Within DFT-HSE06, ordered Hg0.25Zn0.75S0.5Se0.5 (Pmm2) is found to have a hole mass (harmonic mean over directions) of 0.338 m_e.